Computed values

Formula & Space group & Method & Remark & Excess enthalpy over a mechanical mixture of Amm2 Ni$_4$GeSi$_3$ and Amm2 Co$_4$GeSi$_3$ [meV/atom] \\
\hline
CoNi3GeSi3 & Imm2 & GGA-PBEsol & doubtful: the cell and its end members may not have kept one structure & -29.23 \\